Pt2SSeTe2 [R3m] by HISS => computed band gap 0.00 eV
Ca2Co2NiGe2 [Pmma, #51] by DFT-PBE => volume 18.1 Å³ per atom
TaPd [P4/mmm, #123] by HSE12s => density of states within about 0.2 eV of the Fermi level 0.601 states/eV per atom, mean Fermi velocity 6.227 10⁵ m/s, shear modulus (Hill average) 73.75 GPa, Young's modulus (Hill average) 199.3 GPa, elastic constant C11 394.9 GPa, elastic constant C12 122.5 GPa
C6H11NO2 [P-1, #2], uniaxial strain ε = +0.5% along [010] by HSE06+D3(BJ) (remark: doubtful: a label or description may not fit the structure that was computed) => computed band gap 6.58 eV
BaCo2Si [P6_3/mmc, #194] by HSE12 => density of states within about 0.2 eV of the Fermi level 0.239 states/eV per atom, spin polarisation near the Fermi level -9.72 %, largest spin moment on one atom 1.980 μB
Ca6HfS8 [Fm-3m, #225], uniaxial strain ε = +1.5% along [111] by DFT-HSE06 => electron effective mass 0.55 electron masses
In2BPAs2 [Imm2, #44] by DFT-PBEsol => computed band gap 0.00 eV
Ir7Ag [Fm-3m] by MACE-MPA-0 (machine-learned potential) => bulk modulus 361 GPa
La2LuAlO6 [I4/m, #87] by DFT-r2SCAN => volume 12.7 Å³ per atom
Ag4Au5Zn [P2/m], +1% uniaxial strain along [100] by PET-MAD-S 1.6 (machine-learned potential) => volume 17.3 Å³ per atom
Ca2Ti2O5 [P4/mmm, #123], using the Sr2Ti2O5 cell parameters by PBEsol+U => density of states within about 0.2 eV of the Fermi level 0.190 states/eV per atom
HfZr2O6 [P-3m1, #164] by DFT-r2SCAN => formation energy -3.78 eV per atom